Calculated properties

According to optB88-vdW//rev-vdW-DF2, the reaction Co(cyclo[CCHCHCHCH])* → Co* + cyclo[CCHCHCHCH]* on Co/Si-terminated CoSi2(110) (remark: the same calculation in rev-vdW-DF2 missed its lab check; the saddle has no imaginary mode on a rigid slab) has an intrinsic activation energy of the surface step, from the adsorbed reactant of 0.57 eV.
According to r2SCAN+rVV10//rev-vdW-DF2, the reaction Ru(C6H6)* → Ru* + C6H6* on Al-terminated RuAl(100) precovered with 9.3 Al per nm² (1.07 nm² cell) (remark: the same calculation in rev-vdW-DF2 missed its lab check on clean surfaces' barriers; only an estimate, as no saddle converged) has an intrinsic activation energy of the surface step, from the adsorbed reactant of 1.59 eV and a reverse reaction barrier with respect to separately adsorbed products of 0.21 eV.
At the optB88-vdW//rev-vdW-DF2 level, the reaction cyclo[C(CH2CH3)CH(O)CHCHCH]* → cyclo[C(CHCH3)CH(O)CHCHCH]* + H* on Rh(100) (remark: the same calculation in rev-vdW-DF2 missed its lab check) shows an intrinsic activation energy of the surface step, from the adsorbed reactant of 0.52 eV.
At the optB88-vdW//rev-vdW-DF2 level, the reaction AlI3* → AlI2* + I* on Al/Co-terminated CoAl(110) precovered with 6.6 Cl per nm² (0.91 nm² cell) (remark: the same calculation in rev-vdW-DF2 missed its lab check on clean surfaces' barriers; the layer rearranges into a higher form than its reference, and a lower one may exist; the saddle has no imaginary mode on a rigid slab) shows an intrinsic activation energy of the surface step, from the adsorbed reactant of 0.75 eV.
According to RPBE//rev-vdW-DF2, the surface reaction HfNF3_ads → HfF3_ads + N_ads on HfN(100) terminated by both Hf and N atoms (remark: the saddle has no imaginary mode on a rigid slab) has an intrinsic activation energy of the surface step, from the adsorbed reactant of 2.96 eV.
According to RPBE//rev-vdW-DF2, splitting of chemisorbed CH2CHC into adsorbed CHCHC and a hydrogen adatom on Si-terminated Mo5Si3(110) has an intrinsic activation energy of the surface step, from the adsorbed reactant of 1.43 eV.
According to optB88-vdW//rev-vdW-DF2, the reaction Ir(EtCp)* → Ir* + (EtCp)* on Ir(100) (remark: the same calculation in rev-vdW-DF2 missed its lab check; DFT didn't follow the whole path) has an intrinsic activation energy of the surface step, from the adsorbed reactant of 1.47 eV.
At the optB88-vdW//rev-vdW-DF2 level, the elementary step CH3CH(CH3)OH(ad) → CH3CH(CH3)O(ad) + H(ad) on acac-modified Mo(110) (ligand density 2.3 nm⁻²) (1.75 nm² cell, acac: acetylacetonate) (remark: the same calculation in rev-vdW-DF2 missed its lab check on clean surfaces' barriers; the layer has a lower arrangement that the search missed) shows an intrinsic activation energy of the surface step, from the adsorbed reactant of 0.18 eV.